First-principles data

PET-MAD-S 1.6 (machine-learned potential) run on RbNa2VO4 (I-42m) finished: lowest optical-branch frequency at the BZ center (negative for an imaginary mode) = 112.5 1/cm
HSE06 hybrid DFT run on Nb2Mg (I4/mmm) finished: lowest optical-branch frequency at the BZ center (negative for an imaginary mode) = 183.3 1/cm
SevenNet-l3i5+D3(BJ) (machine-learned potential) run on In2CF2 (R-3m) finished: lowest optical-branch frequency at the BZ center (negative for an imaginary mode) = 84.90 1/cm
r2SCAN meta-GGA run on Ti3Ru4Zn (R-3m) finished: lowest optical-branch frequency at the BZ center (negative for an imaginary mode) = 139.5 1/cm
PET-OMat-S (machine-learned potential) run on CaLaGaPb (Amm2) finished: lowest optical-branch frequency at the BZ center (negative for an imaginary mode) = 59.84 1/cm
GGA-PBEsol run on ScPt2Zn (P4/mmm) finished: lowest optical-branch frequency at the BZ center (negative for an imaginary mode) = 101.6 1/cm
SOGGA run on RuNiPtIn (F-43m) finished: lowest optical-branch frequency at the BZ center (negative for an imaginary mode) = 116.6 1/cm
PET-OMat-S (machine-learned potential) run on Nb5Cu2 (I4/mmm) finished: lowest optical-branch frequency at the BZ center (negative for an imaginary mode) = 51.74 1/cm